Calculated properties

TiSi2 thermal ALD using Ti(C6H6)2 first, Si2Cl6 second and H2 third, on the Si/Ti-terminated C54-TiSi2(131) substrate (a < b < c), doses: 10 Pa for 2 s then 100 Pa for 10 s then 100 Pa for 10 s, with 5 s purges / a mean-field microkinetic model on RPBE//rev-vdW-DF2 (worse than guessing on published processes) (remark: this model missed its lab check; the model has no sink for the precursor's carbon, so any that stays limits growth; no growth of TiSi2; that may be false, as this functional puts deposition too far uphill) / net growth per cycle of silicon at a deposition temperature of 400 °C: 0.00 atoms/nm² / net growth per cycle of titanium at a deposition temperature of 400 °C: 0.00 atoms/nm²